DFT results

Task: estimate the GGA-PBEsol result for Ag₂BaSiSTe₃ (P1).
Answer: computed width of the largest electronic gap close to EF 0.489 eV and computed energy of the lowest unoccupied state relative to the highest occupied state 0.489 eV

Task: estimate the r2SCAN+D4 result for a neutral P interstitial in InAl7P2As6 (Pm) (32-atom cell).
Answer: computed width of the largest electronic gap close to EF 0.232 eV and computed energy of the lowest unoccupied state relative to the highest occupied state 0.000 eV